First-principles data

r²SCAN + transition-state theory gives an O vacancy in amorphous In-Ga oxide (In:Ga = 1:2) (mean over sites) (remark: a learned potential made the glass; not checked against measurements) a log10 vacancy hopping rate [s⁻¹], lowest-E_a jump, charge +2, 100 °C of 3.8, a log10 vacancy hopping rate [s⁻¹], lowest-E_a jump, charge +2, 250 °C of 6.4 and a log10 vacancy hopping rate [s⁻¹], lowest-E_a jump, charge +2, 400 °C of 7.9.
HISS + transition-state theory with r²SCAN prefactors gives H interstitial in an amorphous In-Zn mixed oxide (In:Zn = 1:2 by moles of metal) (mean over sites) (remark: a learned potential made the glass; not checked against measurements; in r2SCAN it would probably ionise first at some sites; a larger cell would probably lower r2SCAN's barrier at some sites) a log10(rate/s⁻¹) at T = 100 °C, metal-bound H hopping to another metal by the lowest-barrier path, charge -1 of 2.8, a log10(rate/s⁻¹) at T = 250 °C, metal-bound H hopping to another metal by the lowest-barrier path, charge -1 of 5.8 and a log10(rate/s⁻¹) at T = 400 °C, metal-bound H hopping to another metal by the lowest-barrier path, charge -1 of 7.4.
r²SCAN + transition-state theory predicts that an O vacancy holding two H in amorphous Ga-Zn oxide (Ga:Zn = 5:1) (mean over sites) (remark: a learned potential made the glass; not checked against measurements) has a common logarithm of the lowest-barrier rate per second for one of two metal-bound H moving to form a hydroxyl, the other H staying on metal, q = 0, 100 °C of -4.9, a common logarithm of the lowest-barrier rate per second for one of two metal-bound H moving to form a hydroxyl, the other H staying on metal, q = 0, 250 °C of 0.3 and a common logarithm of the lowest-barrier rate per second for one of two metal-bound H moving to form a hydroxyl, the other H staying on metal, q = 0, 400 °C of 3.2.
HSE06 (relaxed in HSE06) + transition-state theory with r²SCAN prefactors gives interstitial molecular H2 in low-density amorphous InGaZnO4 (ρ = 5.24 g/cm³) (mean over sites beside voids) (remark: a learned potential made the glass; not checked against measurements) a log10 of the lowest-barrier hop rate per second, H2 → H on metal + hydroxyl, charge 0, 100 °C of 4.1, a log10 of the lowest-barrier hop rate per second, H2 → H on metal + hydroxyl, charge 0, 250 °C of 6.0 and a log10 of the lowest-barrier hop rate per second, H2 → H on metal + hydroxyl, charge 0, 400 °C of 7.0.
HSE06 + transition-state theory with r²SCAN prefactors gives an O vacancy occupied by two H in amorphous In-Ga-Zn oxide with In:Ga:Zn = 1:3:2 (mean over sites) (remark: a learned potential made the glass; not checked against measurements) a log10 rate constant (s⁻¹) for the lowest-barrier formation of H2 from two metal-bound H, q = 0, T = 100 °C of -4.4, a log10 rate constant (s⁻¹) for the lowest-barrier formation of H2 from two metal-bound H, q = 0, T = 250 °C of 0.8 and a log10 rate constant (s⁻¹) for the lowest-barrier formation of H2 from two metal-bound H, q = 0, T = 400 °C of 3.7.
HSE06 (relaxed in HSE06) + transition-state theory with r²SCAN prefactors predicts that H interstitial in an amorphous In-Ga mixed oxide (In:Ga = 1:5 by moles of metal) (mean over sites) (remark: a learned potential made the glass; not checked against measurements; a larger cell would probably lower r2SCAN's barrier at some sites) has a log10 of the hop rate (s⁻¹) for the lowest-barrier jump of metal-bound H to form a hydroxyl, charge state -1, 100 °C of -2.1, a log10 of the hop rate (s⁻¹) for the lowest-barrier jump of metal-bound H to form a hydroxyl, charge state -1, 250 °C of 2.3 and a log10 of the hop rate (s⁻¹) for the lowest-barrier jump of metal-bound H to form a hydroxyl, charge state -1, 400 °C of 4.9.
HSE06 + transition-state theory with r²SCAN prefactors predicts that substitutional hydrogen on an oxygen site, H_O, in amorphous indium gallium zinc oxide (In:Ga:Zn = 2:1:2) (mean over sites) (remark: a learned potential made the glass; not checked against measurements) has a log10(rate/s⁻¹) at T = 100 °C, metal-bound H hopping to another metal by the lowest-barrier path, charge +1 of -10.2, a log10(rate/s⁻¹) at T = 250 °C, metal-bound H hopping to another metal by the lowest-barrier path, charge +1 of -3.5 and a log10(rate/s⁻¹) at T = 400 °C, metal-bound H hopping to another metal by the lowest-barrier path, charge +1 of 0.2.
HSE06 + transition-state theory with r²SCAN prefactors gives an O vacancy binding two H atoms in a-Ga2O3 (mean over sites) (remark: a learned potential made the glass; not checked against measurements) a common logarithm of the lowest-barrier rate per second for one of two metal-bound H moving to form a hydroxyl, the other H staying on metal, q = 0, 100 °C of -4.2, a common logarithm of the lowest-barrier rate per second for one of two metal-bound H moving to form a hydroxyl, the other H staying on metal, q = 0, 250 °C of 0.8 and a common logarithm of the lowest-barrier rate per second for one of two metal-bound H moving to form a hydroxyl, the other H staying on metal, q = 0, 400 °C of 3.6.
HSE06 (relaxed in HSE06) + transition-state theory with r²SCAN prefactors gives an O vacancy holding one H in amorphous Ga-Zn oxide (Ga:Zn = 2:1) (mean over sites) (remark: a learned potential made the glass; not checked against measurements) a log10 of the hop rate (s⁻¹) for the lowest-barrier jump of metal-bound H to form a hydroxyl, charge state +1, 100 °C of -3.9, a log10 of the hop rate (s⁻¹) for the lowest-barrier jump of metal-bound H to form a hydroxyl, charge state +1, 250 °C of 0.9 and a log10 of the hop rate (s⁻¹) for the lowest-barrier jump of metal-bound H to form a hydroxyl, charge state +1, 400 °C of 3.6.
HSE06 + transition-state theory with r²SCAN prefactors gives an O vacancy holding two H in amorphous In-Zn oxide (In:Zn = 1:3) (mean over sites) (remark: a learned potential made the glass; not checked against measurements) a log10(rate/s⁻¹) at T = 100 °C, metal-bound H hopping to another metal by the lowest-barrier path, charge 0 of 4.4, a log10(rate/s⁻¹) at T = 250 °C, metal-bound H hopping to another metal by the lowest-barrier path, charge 0 of 6.9 and a log10(rate/s⁻¹) at T = 400 °C, metal-bound H hopping to another metal by the lowest-barrier path, charge 0 of 8.3.
DD-PBE0 + transition-state theory with r²SCAN prefactors predicts that an interstitial H2 molecule in amorphous In-Ga-Zn oxide (In:Ga:Zn = 2:1:1) (mean over sites beside voids) (remark: a learned potential made the glass; not checked against measurements) has a log10 of the lowest-barrier hop's rate per second, charge 0, H2 moving to another site, at 100 °C of -0.7, a log10 of the lowest-barrier hop's rate per second, charge 0, H2 moving to another site, at 250 °C of 3.1 and a log10 of the lowest-barrier hop's rate per second, charge 0, H2 moving to another site, at 400 °C of 5.2.
DD-PBE0 + transition-state theory with r²SCAN prefactors gives substitutional hydrogen on an oxygen site, H_O, in amorphous indium gallium zinc oxide (In:Ga:Zn = 1:4:1) (mean over sites) (remark: a learned potential made the glass; not checked against measurements) a log10 of the hop rate (s⁻¹) for the lowest-barrier jump of metal-bound H to form a hydroxyl, charge state +1, 100 °C of -4.4, a log10 of the hop rate (s⁻¹) for the lowest-barrier jump of metal-bound H to form a hydroxyl, charge state +1, 250 °C of 0.6 and a log10 of the hop rate (s⁻¹) for the lowest-barrier jump of metal-bound H to form a hydroxyl, charge state +1, 400 °C of 3.4.
DD-PBE0 + transition-state theory with r²SCAN prefactors predicts that H interstitial in an amorphous Ga-Zn mixed oxide (Ga:Zn = 1:1 by moles of metal) (mean over sites) (remark: a learned potential made the glass; not checked against measurements) has an order of magnitude (log10) of the per-second rate at which the proton moves to another O by its lowest-barrier hop at 100 °C, charge state +1 of 3.5, an order of magnitude (log10) of the per-second rate at which the proton moves to another O by its lowest-barrier hop at 250 °C, charge state +1 of 6.1 and an order of magnitude (log10) of the per-second rate at which the proton moves to another O by its lowest-barrier hop at 400 °C, charge state +1 of 7.6.
HISS + transition-state theory with r²SCAN prefactors gives an O vacancy holding two H in amorphous In-Ga oxide (In:Ga = 2:1) (mean over sites) (remark: a learned potential made the glass; not checked against measurements; only 4 of 8 sites gave a value; in r2SCAN it would probably ionise first at some sites) a common logarithm of the lowest-barrier rate per second for one of two metal-bound H moving to form a hydroxyl, the other H staying on metal, q = 0, 100 °C of -5.6, a common logarithm of the lowest-barrier rate per second for one of two metal-bound H moving to form a hydroxyl, the other H staying on metal, q = 0, 250 °C of -0.2 and a common logarithm of the lowest-barrier rate per second for one of two metal-bound H moving to form a hydroxyl, the other H staying on metal, q = 0, 400 °C of 2.8.
HSE06 + transition-state theory with r²SCAN prefactors predicts that O-vacancy defect in a-In-Ga-Zn-O of metal composition In:Ga:Zn = 4:2:3 (atomic) (mean over sites) (remark: a learned potential made the glass; not checked against measurements) has a log10 vacancy hopping rate [s⁻¹], lowest-E_a jump, charge +2, 100 °C of 5.1, a log10 vacancy hopping rate [s⁻¹], lowest-E_a jump, charge +2, 250 °C of 7.4 and a log10 vacancy hopping rate [s⁻¹], lowest-E_a jump, charge +2, 400 °C of 8.7.
DD-PBE0 + transition-state theory with r²SCAN prefactors predicts that interstitial H in a non-crystalline In-Ga-Zn mixed oxide (In:Ga:Zn = 3:1:2 by moles of metal) (mean over sites) (remark: a learned potential made the glass; not checked against measurements) has an order of magnitude (log10) of the per-second rate at which the proton moves to another O by its lowest-barrier hop at 100 °C, charge state +1 of 4.3, an order of magnitude (log10) of the per-second rate at which the proton moves to another O by its lowest-barrier hop at 250 °C, charge state +1 of 6.7 and an order of magnitude (log10) of the per-second rate at which the proton moves to another O by its lowest-barrier hop at 400 °C, charge state +1 of 8.1.
HISS + transition-state theory with r²SCAN prefactors gives substitutional hydrogen on an oxygen site, H_O, in amorphous indium gallium zinc oxide (In:Ga:Zn = 2:1:3) (mean over sites) (remark: a learned potential made the glass; not checked against measurements; in r2SCAN it would probably ionise first at some sites) a log10 of the hop rate (s⁻¹) for the lowest-barrier jump of metal-bound H to form a hydroxyl, charge state +1, 100 °C of -6.5, a log10 of the hop rate (s⁻¹) for the lowest-barrier jump of metal-bound H to form a hydroxyl, charge state +1, 250 °C of -0.9 and a log10 of the hop rate (s⁻¹) for the lowest-barrier jump of metal-bound H to form a hydroxyl, charge state +1, 400 °C of 2.2.
HSE06 + transition-state theory with r²SCAN prefactors predicts that an interstitial H2 molecule in amorphous In-Ga-Zn oxide (In:Ga:Zn = 1:1:2) (mean over sites beside voids) (remark: a learned potential made the glass; not checked against measurements) has a log10 of the lowest-barrier hop's rate per second, charge 0, H2 moving to another site, at 100 °C of 0.0, a log10 of the lowest-barrier hop's rate per second, charge 0, H2 moving to another site, at 250 °C of 3.6 and a log10 of the lowest-barrier hop's rate per second, charge 0, H2 moving to another site, at 400 °C of 5.5.
DD-PBE0 + transition-state theory with r²SCAN prefactors gives an O vacancy binding two H atoms in a-In2O3 (mean over sites) (remark: a learned potential made the glass; not checked against measurements; in r2SCAN it would probably ionise first at some sites) a log10(rate/s⁻¹) at T = 100 °C, metal-bound H hopping to another metal by the lowest-barrier path, charge 0 of 3.5, a log10(rate/s⁻¹) at T = 250 °C, metal-bound H hopping to another metal by the lowest-barrier path, charge 0 of 6.1 and a log10(rate/s⁻¹) at T = 400 °C, metal-bound H hopping to another metal by the lowest-barrier path, charge 0 of 7.6.
r²SCAN + transition-state theory gives interstitial H in a non-crystalline In-Ga-Zn mixed oxide (In:Ga:Zn = 2:2:1 by moles of metal) (mean over sites) (remark: a learned potential made the glass; not checked against measurements; in r2SCAN it would probably ionise first at some sites) a log10(rate/s⁻¹) at T = 100 °C, metal-bound H hopping to another metal by the lowest-barrier path, charge -1 of 4.6, a log10(rate/s⁻¹) at T = 250 °C, metal-bound H hopping to another metal by the lowest-barrier path, charge -1 of 7.0 and a log10(rate/s⁻¹) at T = 400 °C, metal-bound H hopping to another metal by the lowest-barrier path, charge -1 of 8.4.
HSE06 (relaxed in HSE06) + transition-state theory with r²SCAN prefactors gives an O vacancy holding two H in amorphous Ga-Zn oxide (Ga:Zn = 1:2) (mean over sites) (remark: a learned potential made the glass; not checked against measurements) a log10 rate constant (s⁻¹) for the lowest-barrier formation of H2 from two metal-bound H, q = 0, T = 100 °C of -6.7, a log10 rate constant (s⁻¹) for the lowest-barrier formation of H2 from two metal-bound H, q = 0, T = 250 °C of -1.0 and a log10 rate constant (s⁻¹) for the lowest-barrier formation of H2 from two metal-bound H, q = 0, T = 400 °C of 2.1.
HISS + transition-state theory with r²SCAN prefactors predicts that substitutional hydrogen on an oxygen site, H_O, in amorphous indium gallium zinc oxide (In:Ga:Zn = 1:2:1) (mean over sites) (remark: a learned potential made the glass; not checked against measurements; in r2SCAN it would probably ionise first at some sites) has a log10 of the hop rate (s⁻¹) for the lowest-barrier jump of metal-bound H to form a hydroxyl, charge state +1, 100 °C of -5.9, a log10 of the hop rate (s⁻¹) for the lowest-barrier jump of metal-bound H to form a hydroxyl, charge state +1, 250 °C of -0.5 and a log10 of the hop rate (s⁻¹) for the lowest-barrier jump of metal-bound H to form a hydroxyl, charge state +1, 400 °C of 2.6.
HISS + transition-state theory with r²SCAN prefactors predicts that oxygen vacancy in amorphous mixed In–Zn oxide, metal ratio In:Zn = 1:1 (mean over sites) (remark: a learned potential made the glass; not checked against measurements; only 8 of 28 sites gave a value; in r2SCAN it would probably ionise first at most sites; a larger cell would probably lower r2SCAN's barrier at most sites) has a log10 vacancy hopping rate [s⁻¹], lowest-E_a jump, charge 0, 100 °C of -15.3, a log10 vacancy hopping rate [s⁻¹], lowest-E_a jump, charge 0, 250 °C of -7.1 and a log10 vacancy hopping rate [s⁻¹], lowest-E_a jump, charge 0, 400 °C of -2.5.
HSE06 + transition-state theory with r²SCAN prefactors predicts that interstitial H in a non-crystalline In-Ga-Zn mixed oxide (In:Ga:Zn = 3:2:1 by moles of metal) (mean over sites) (remark: a learned potential made the glass; not checked against measurements; in r2SCAN it would probably ionise first at some sites) has a log10(rate/s⁻¹) at T = 100 °C, metal-bound H hopping to another metal by the lowest-barrier path, charge -1 of 3.0, a log10(rate/s⁻¹) at T = 250 °C, metal-bound H hopping to another metal by the lowest-barrier path, charge -1 of 5.8 and a log10(rate/s⁻¹) at T = 400 °C, metal-bound H hopping to another metal by the lowest-barrier path, charge -1 of 7.4.
HSE06 + transition-state theory with r²SCAN prefactors predicts that an O vacancy occupied by two H in amorphous In-Ga-Zn oxide with In:Ga:Zn = 3:1:1 (mean over sites) (remark: a learned potential made the glass; not checked against measurements) has a log10(rate/s⁻¹) at T = 100 °C, metal-bound H hopping to another metal by the lowest-barrier path, charge 0 of 5.1, a log10(rate/s⁻¹) at T = 250 °C, metal-bound H hopping to another metal by the lowest-barrier path, charge 0 of 7.3 and a log10(rate/s⁻¹) at T = 400 °C, metal-bound H hopping to another metal by the lowest-barrier path, charge 0 of 8.6.
HSE06 (relaxed in HSE06) + transition-state theory with r²SCAN prefactors gives substitutional hydrogen on an oxygen site, H_O, in amorphous indium gallium zinc oxide (In:Ga:Zn = 1:1:4) (mean over sites) (remark: a learned potential made the glass; not checked against measurements; in r2SCAN it would probably ionise first at some sites) a log10 of the hop rate (s⁻¹) for the lowest-barrier jump of metal-bound H to form a hydroxyl, charge state +1, 100 °C of -3.7, a log10 of the hop rate (s⁻¹) for the lowest-barrier jump of metal-bound H to form a hydroxyl, charge state +1, 250 °C of 1.1 and a log10 of the hop rate (s⁻¹) for the lowest-barrier jump of metal-bound H to form a hydroxyl, charge state +1, 400 °C of 3.9.
HSE06 + transition-state theory with r²SCAN prefactors gives an O vacancy occupied by two H in amorphous In-Ga-Zn oxide with In:Ga:Zn = 4:1:1 (mean over sites) (remark: a learned potential made the glass; not checked against measurements; in r2SCAN it would probably ionise first at some sites) a log10(rate/s⁻¹) at T = 100 °C, metal-bound H hopping to another metal by the lowest-barrier path, charge 0 of 0.9, a log10(rate/s⁻¹) at T = 250 °C, metal-bound H hopping to another metal by the lowest-barrier path, charge 0 of 4.3 and a log10(rate/s⁻¹) at T = 400 °C, metal-bound H hopping to another metal by the lowest-barrier path, charge 0 of 6.2.
r²SCAN + transition-state theory gives O-vacancy defect in a-In-Ga-Zn-O of metal composition In:Ga:Zn = 5:1:6 (atomic) (mean over sites) (remark: a learned potential made the glass; not checked against measurements) a log10 vacancy hopping rate [s⁻¹], lowest-E_a jump, charge +2, 100 °C of 6.2, a log10 vacancy hopping rate [s⁻¹], lowest-E_a jump, charge +2, 250 °C of 8.1 and a log10 vacancy hopping rate [s⁻¹], lowest-E_a jump, charge +2, 400 °C of 9.2.
HSE06 + transition-state theory with r²SCAN prefactors predicts that H interstitial in an amorphous In-Zn mixed oxide (In:Zn = 2:1 by moles of metal) (mean over sites) (remark: a learned potential made the glass; not checked against measurements; in r2SCAN it would probably ionise first at some sites; a larger cell would probably lower r2SCAN's barrier at some sites) has a log10(rate/s⁻¹) at T = 100 °C, metal-bound H hopping to another metal by the lowest-barrier path, charge -1 of 0.2, a log10(rate/s⁻¹) at T = 250 °C, metal-bound H hopping to another metal by the lowest-barrier path, charge -1 of 3.9 and a log10(rate/s⁻¹) at T = 400 °C, metal-bound H hopping to another metal by the lowest-barrier path, charge -1 of 6.0.
r²SCAN + transition-state theory gives interstitial H in a non-crystalline In-Ga-Zn mixed oxide (In:Ga:Zn = 10:1:1 by moles of metal) (mean over sites) (remark: a learned potential made the glass; not checked against measurements) an order of magnitude (log10) of the per-second rate at which the proton moves to another O by its lowest-barrier hop at 100 °C, charge state +1 of 5.2, an order of magnitude (log10) of the per-second rate at which the proton moves to another O by its lowest-barrier hop at 250 °C, charge state +1 of 7.4 and an order of magnitude (log10) of the per-second rate at which the proton moves to another O by its lowest-barrier hop at 400 °C, charge state +1 of 8.7.
DD-PBE0 + transition-state theory with r²SCAN prefactors gives an O vacancy occupied by two H in amorphous In-Ga-Zn oxide with In:Ga:Zn = 2:3:1 (mean over sites) (remark: a learned potential made the glass; not checked against measurements) a common logarithm of the lowest-barrier rate per second for one of two metal-bound H moving to form a hydroxyl, the other H staying on metal, q = 0, 100 °C of -5.5, a common logarithm of the lowest-barrier rate per second for one of two metal-bound H moving to form a hydroxyl, the other H staying on metal, q = 0, 250 °C of -0.2 and a common logarithm of the lowest-barrier rate per second for one of two metal-bound H moving to form a hydroxyl, the other H staying on metal, q = 0, 400 °C of 2.8.
HSE06 (relaxed in HSE06) + transition-state theory with r²SCAN prefactors predicts that an H at an O vacancy site in amorphous Ga Zn oxide with Ga and Zn in the atomic ratio 1:5 (mean over sites) (remark: a learned potential made the glass; not checked against measurements) has a log10 of the hop rate (s⁻¹) for the lowest-barrier jump of metal-bound H to form a hydroxyl, charge state +1, 100 °C of -3.8, a log10 of the hop rate (s⁻¹) for the lowest-barrier jump of metal-bound H to form a hydroxyl, charge state +1, 250 °C of 1.0 and a log10 of the hop rate (s⁻¹) for the lowest-barrier jump of metal-bound H to form a hydroxyl, charge state +1, 400 °C of 3.7.